Within r²SCAN+rVV10, a free-standing HfO2 slab (parent phase: polar orthorhombic Pca21, orientation: (011), cation layers: 8) (polar axis ∥ c, double-sided HCl adsorption at 3 per 37 Å² per face) (remark: not checked against measurements; includes the effect of the field from its faces' net charge; it may have no barrier to the lower form; only metastable) is found to have a surface excess energy per unit area relative to the parent crystal and gaseous HCl at 0 K, averaged over both sides of 0.074 J/m2, a relative energy (references: bulk monoclinic P21/c and free HCl, 0 K) of 66.2 meV per cation and an energy relative to the most stable structure found for this film of 18 meV per cation.
Within PBEsol on r²SCAN+rVV10 geometries, a free-standing Hf0.5Zr0.5O2 slab (parent phase: polar orthorhombic Pca21, orientation: (001), cation layers: 6) (polar axis along [001], Hf and Zr ordered in alternate layers, 1×2 supercell, OH⁻ and H⁺ adsorbed on the positive and negative faces respectively, 1 of each per 53 Å²) (remark: not checked against measurements; includes the effect of the field from its faces' net charge) is found to have a surface excess energy per unit area relative to the parent crystal and gaseous H2O at 0 K, averaged over both sides of 1.424 J/m2 and a relative energy (references: bulk monoclinic P21/c and free H2O, 0 K) of 447.4 meV per cation.
a free-standing (-101) film of 3 cation layers cut from monoclinic (P21/c) ZrO2 (bare) was studied in PBEsol on r²SCAN+rVV10 geometries (remark: not checked against measurements; the film left that phase as it relaxed, and what it became depends on the search), where its surface excess energy per unit area relative to the parent crystal, averaged over both sides equals 1.187 J/m2, its relative energy with the bulk monoclinic (P21/c) phase set to zero equals 873.5 meV per cation and its abs. face-to-face vacuum-level offset equals 0.00 eV.